DFT results

At the PBE+U level, murdochite-type MnNi6O8 shows a largest atomic spin magnetic moment of 3.120 Bohr magnetons. At the r²SCAN level, FeLiNaO2 (Cmc2_1) shows a largest atomic spin magnetic moment of 3.590 Bohr magnetons. At the PBEsol+U level, Cs3CoBr5 (I4/mcm) (spins ferromagnetic) shows a largest atomic spin magnetic moment of 2.582 Bohr magnetons. At the GGA-PBEsol level, ferrous chloride (C2/m) (+1% uniaxial deformation along [010]) (remark: not the ground state) shows a largest atomic spin magnetic moment of 3.365 Bohr magnetons. As measured, unstrained FeCl2 (rhombohedral, R-3m) has an ordered moment of 4.5 μB (for Fe, neutron diffraction). At the r²SCAN level, VTi2LiF11 (C2/m) shows a largest atomic spin magnetic moment of 2.430 Bohr magnetons. According to SCAN, CoNaF4 (Cmmm) has a largest atomic spin magnetic moment of 3.221 Bohr magnetons. At the PBE+D2 level, V3S4Se2 (P-3m1) shows a largest atomic spin magnetic moment of 0.054 Bohr magnetons. According to r²SCAN, K2IrF6 (P-3m1) has a largest atomic spin magnetic moment of 0.749 Bohr magnetons.